Computed values

Compound & Space group & System & Theory & Remark & Result \\
\hline
ordered Cd$_{0.5}$Zn$_{0.5}$SiP$_{2}$ & I-4 & As replacing Si & derived from HSE06, and from the study of a defect (r2SCAN, against HSE06's band edges) & - & ionized donor formation energy with the Fermi level at the conduction band minimum 2.22 eV \\
Mg$_{2}$Ni$_{3}$Pt intermetallic & R-3m & (11-20) surface plane & DFT-r2SCAN & - & work function Φ 4.20 eV \\
calcium gadolinium lutetium oxide (CaGdLuO$_{4}$) & Imma & - & DFT-r2SCAN & - & modulus of rigidity (G) 49 GPa; E 129 GPa \\
stannite CdAg$_{2}$GeSe$_{4}$ & I-42m & - & HSE06 with spin-orbit coupling & - & offset of the lowest direct bandgap above the fundamental bandgap (HSE06 hybrid functional with spin–orbit interaction) 0.00 eV; HSE06 band gap reduction due to spin-orbit coupling 0.09 eV \\
Pd3Se & Cmcm & (112) surface & DFT-r2SCAN & - & O adsorption energy (r2SCAN) 1.90 eV; r2SCAN E$_{ad}$(OH) 0.53 eV; difference in adsorption energy (O minus OH) at the r2SCAN level 1.37 eV \\
BeLa$_{2}$GeO$_{6}$ & R-3 & - & DFT-HSE06 & - & calculated minimum vertical gap between the valence and conduction bands 5.33 eV; calculated band gap in the presence of spin-orbit coupling 5.27 eV \\
terbium zirconium nitride (Tb$_{6}$Zr$_{6}$N$_{11}$) & P-31m & - & DFT-r2SCAN & 4f levels left out & calculated E$_{gap}$ 0.00 eV \\
molybdenum rhenium arsenide (MoRe$_{2}$As$_{7}$) & I4/mmm & - & r2SCAN+rVV10 & - & heat of formation -0.21 eV atom⁻¹ \\
InLa$_{2}$RbGeTe$_{2}$(11-20) surface & P6$_{3}$/mmc & - & r2SCAN+rVV10 & - & surface energy 0.59 J m⁻² \\
barium iron tantalum oxide (Ba$_{3}$Fe$_{2}$Ta$_{6}$O$_{21}$) & C2/c & - & a search for hops corrected in HSE06 (with a learned potential, which alone relaxed some or all structures) & - & energy barrier for interstitial hydrogen migration in three dimensions with the HSE06 hybrid functional 0.90 eV \\
zirconium telluride (Zr$_{3}$Te$_{4}$) & P-3m1 & - & r2SCAN+rVV10 & - & bulk modulus B 50 GPa \\
bismuth copper chloride (BiCuCl$_{4}$) & P4$_{1}$22 & - & DFT-r2SCAN & - & total magnetic moment per atom 0.00 μB/atom \\